- W on In's site near the interface of amorphous Al2O3 on amorphous In3GaZn2O8, 2.5 Å into the amorphous In3GaZn2O8 from interface 1: TASK (remark: one site in one model; shallow levels aren't counted) energetically favored charge state with the Fermi level at the top of the valence band of amorphous In3GaZn2O8 3 e, q(EF = E_CBM), a-In3GaZn2O8 2 e
- defect complex of an oxygen vacancy and an added nitrogen atom near the a-HfO2/a-In3GaZn2O8 heterointerface, 2.9 Å into the amorphous In3GaZn2O8 from interface 1: HISS (remark: one site in one model; shallow levels aren't counted; includes a wider rearrangement of the stack; its depth differs with its charge) energetically favored charge state with the Fermi level at the top of the valence band of amorphous In3GaZn2O8 4 e, q(EF = E_CBM), a-In3GaZn2O8 -1 e